Calculated properties

Crystal, Symmetry, Method, net magnetic moment μ [μB per atom]
Ba3SnN, P63/mmc, r²SCAN+rVV10, 0.16
BeB2O3F2, R3, PBE, 0.00
antiperovskite Ba3SnO, -, r2SCAN, 0.00
BiSc2Se3Br3, P21/m, r²SCAN+D4, 0.00
LiIrSn4, I4/mcm, r2SCAN, 0.00
Cs2Li2TiSe4, P42/mcm, r²SCAN+rVV10, 0.00
Ba2TaO3(BO3), P21/m, r2SCAN, 0.00
Cu7O6, R-3m, r2SCAN, 0.00
KCr3Se3S2, P21/m, PBE, 0.00
Cu2NiO3, C2/c, r2SCAN, 0.00
LuPtI, R-3m, r²SCAN+D4, 0.00
ZrSnSe3, P3m1, r²SCAN+rVV10, 0.00